Y5Co2Pt (space group Fmmm, no. 69), nickel at the cobalt position (NiCo), site fraction 1/8 by r2SCAN -> near-Fermi-level density of states (DOS, window half-width ≈ 0.4 eV) 0.859 states/eV per atom